According to r²SCAN, the (11-20) surface of AuSnAs (P3m1) (7.8 Å film) has a density of states within about 0.2 eV of the Fermi level of 0.416 states/eV per atom. At the r²SCAN level, a (10-10)-oriented AuCu5 surface (No. 189) (film thickness 15.6 Å) (remark: doubtful) shows a density of states within about 0.2 eV of the Fermi level of 0.296 states/eV per atom. At the r²SCAN level, a (0001)-oriented CrSi2-type TaGe2 surface (film thickness 9.0 Å) shows a density of states within about 0.2 eV of the Fermi level of 0.708 states/eV per atom. At the r²SCAN level, a (10-11)-oriented NbAu4 surface (No. 166) (film thickness 10.0 Å) shows a density of states within about 0.2 eV of the Fermi level of 0.390 states/eV per atom. At the r²SCAN level, a (110)-oriented TaRu surface (No. 65) (film thickness 9.0 Å) shows a density of states within about 0.2 eV of the Fermi level of 0.526 states/eV per atom. At the r²SCAN level, a (001)-oriented AuIn surface (No. 63) (film thickness 12.8 Å) (remark: doubtful) shows a density of states within about 0.2 eV of the Fermi level of 0.361 states/eV per atom. At the r²SCAN level, a slab cut parallel to the (101) plane of PtSi (thickness of about 8 Å, with substitution of the outermost Pt by Co) shows a density of states within about 0.2 eV of the Fermi level of 0.522 states/eV per atom. At the optB86b-vdW level, a (110)-oriented HfIr2Zn surface (No. 225) (film thickness 11.0 Å) (remark: doubtful) shows a density of states within about 0.2 eV of the Fermi level of 0.484 states/eV per atom. According to LDA, a (10-10)-oriented VCu2 surface (No. 191) (film thickness 10.7 Å) has a density of states within about 0.2 eV of the Fermi level of 0.967 states/eV per atom. According to GGA-PBEsol, a (100)-oriented Sr2Pd2Ga surface (No. 43) (film thickness 7.6 Å) has a density of states within about 0.2 eV of the Fermi level of 0.730 states/eV per atom. According to GGA-PBEsol, a (100)-oriented SrMg4 surface (No. 87) (film thickness 10.8 Å) (remark: doubtful: the cells may differ in a second way, such as a distortion that only some of them made, so their differences needn't come from the stated change) has a density of states within about 0.2 eV of the Fermi level of 0.647 states/eV per atom. According to HSEsol, a (110)-oriented HfTiMoCo surface (No. 216) (film thickness 8.8 Å) has a density of states within about 0.2 eV of the Fermi level of 0.724 states/eV per atom. According to r²SCAN, a slab cut parallel to the (110) plane of IrNiCuAl (thickness of about 8 Å, with substitution of the outermost Al by Co) has a density of states within about 0.2 eV of the Fermi level of 0.633 states/eV per atom, a spin polarisation near the Fermi level of -56.07 % and a largest spin moment on one atom of 2.291 μB. According to GAM, a (100)-oriented AgSn5 surface (No. 65) (film thickness 7.5 Å) (remark: doubtful) has a density of states within about 0.2 eV of the Fermi level of 0.522 states/eV per atom. According to r²SCAN, a (10-10)-oriented UAu2 surface (No. 191) (film thickness 8.3 Å) (remark: not the ground state) has a density of states within about 0.2 eV of the Fermi level of 0.944 states/eV per atom, a spin polarisation near the Fermi level of 56.16 % and a largest spin moment on one atom of 3.096 μB. At the GGA-PBEsol level, CaIrGaSn (No. 36) shows a density of states within about 0.2 eV of the Fermi level of 0.470 states/eV per atom, a shear modulus (Hill average) of 39.18 GPa, a Young's modulus (Hill average) of 101.1 GPa, a Poisson's ratio (Hill average) of 0.290, a longitudinal speed of sound in a polycrystal of 3.912 km/s and a transverse speed of sound in a polycrystal of 2.126 km/s. At the r²SCAN level, SrPd2In (No. 166) shows a density of states within about 0.2 eV of the Fermi level of 0.470 states/eV per atom. At the HSE06 level, a slab cut parallel to the (11-20) plane of CaLa2Ir (thickness: approx. 8 Å, indexing: ordered cell, substitution: Sr for outermost Ca) shows a density of states within about 0.2 eV of the Fermi level of 0.912 states/eV per atom. According to GGA-PBEsol, a (100)-oriented Zr3Ta2C5 surface (No. 12) (film thickness 14.0 Å) has a density of states within about 0.2 eV of the Fermi level of 0.420 states/eV per atom. According to r²SCAN, a (001)-oriented Co3PtNi2 surface (No. 141) (film thickness 5.3 Å) has a density of states within about 0.2 eV of the Fermi level of 0.874 states/eV per atom, a spin polarisation near the Fermi level of -72.62 % and a largest spin moment on one atom of 2.179 μB. According to r²SCAN, a (10-11)-oriented Pd3S2 surface (No. 155) (film thickness 4.4 Å) has a density of states within about 0.2 eV of the Fermi level of 0.460 states/eV per atom. At the rMS-RPBEl level, a (001)-oriented Sr2Pd2In3 surface (No. 12) (film thickness 7.0 Å) (remark: doubtful) shows a density of states within about 0.2 eV of the Fermi level of 0.765 states/eV per atom. At the r²SCAN level, a (110)-oriented Ta3WMo2 surface (No. 123) (film thickness 6.8 Å) shows a density of states within about 0.2 eV of the Fermi level of 0.998 states/eV per atom. According to GGA-PBEsol, a (11-20)-oriented PtPdSi4 surface (No. 166) (film thickness 4.1 Å) has a density of states within about 0.2 eV of the Fermi level of 0.377 states/eV per atom. At the MGGAC level, a (110)-oriented Nb2WMo surface (No. 216) (film thickness 9.0 Å) (remark: doubtful) shows a density of states within about 0.2 eV of the Fermi level of 0.834 states/eV per atom. According to GGA-PBEsol, In2GaTe2Se (No. 44) has a density of states within about 0.2 eV of the Fermi level of 0.409 states/eV per atom. At the BEEF-vdW level, Rh3Al (No. 139) shows a density of states within about 0.2 eV of the Fermi level of 0.884 states/eV per atom and a mean Fermi velocity of 2.112 10⁵ m/s. According to GGA-PBEsol, the (10-10) surface of Pd2Bi (P-62m) (13.3 Å film) has a density of states within about 0.2 eV of the Fermi level of 0.481 states/eV per atom. At the GGA-PBEsol level, a (001)-oriented WPt12 surface (No. 204) (film thickness 11.1 Å) shows a density of states within about 0.2 eV of the Fermi level of 1.205 states/eV per atom. According to rVV10, a sheet of TaNiTe2 (Pmna) (2 layers) has a density of states within about 0.2 eV of the Fermi level of 0.507 states/eV per atom. According to MS-PBEl, a (10-11)-oriented RuPt2Al4 surface (No. 166) (film thickness 10.8 Å) has a density of states within about 0.2 eV of the Fermi level of 0.391 states/eV per atom. According to LDA, Ca2CuO3 (Immm) has a density of states within about 0.2 eV of the Fermi level of 0.116 states/eV per atom.